Within DD-RSH-CAM, hafnium-site rhenium in monoclinic hafnium oxide (remark: spin-orbit coupling matters here, and is left out; less sure for a partly filled d or f shell) is found to have a transition level above valence band (+3/+2) of 1.65 eV, a transition level below conduction band (+3/+2) of 5.13 eV, a transition level above valence band (+2/+1) of 2.27 eV, a transition level below conduction band (+2/+1) of 4.52 eV, a transition level above valence band (+1/0) of 3.37 eV and a transition level below conduction band (+1/0) of 3.41 eV. Within r2SCAN with HSE06 band edges, carbon-site hafnium in zinc-blende silicon carbide (remark: spin-orbit coupling matters here, and is left out; less sure for a partly filled d or f shell; a charge may not be stable) is found to have a transition level above valence band (+2/+1) of 1.65 eV, a transition level below conduction band (+2/+1) of 0.58 eV, a transition level above valence band (+1/0) of 1.82 eV and a transition level below conduction band (+1/0) of 0.41 eV. Within HSE06, silicon-site chromium in alpha-silicon nitride (Wyckoff position 6c, coordinated by 4 N at an average distance of 1.74 Å) (remark: less sure for a partly filled d or f shell; the host's gap may be too narrow; this method missed its lab check) is found to have a transition level above valence band (+1/0) of 0.36 eV, a transition level below conduction band (+1/0) of 5.77 eV, a transition level above valence band (0/-1) of 2.93 eV and a transition level below conduction band (0/-1) of 3.20 eV. Substitutional hydrogen in silicon was studied in G0W0 from r2SCAN + r2SCAN relaxation energies (remark: not converged with the cell's size; not checked against measurements), where its transition level above valence band (+1/0) equals 0.42 eV and its transition level above valence band (0/-1) equals 1.01 eV. Measurements on Si (Fd-3m) find a defect level below the conduction band of 0.2 eV (for H, donor (0/+), isolated atomic hydrogen) and a defect level below the conduction band of 0.6 eV (for H, acceptor, H0/H- transition, isolated monatomic hydrogen, approximate, capacitance transient).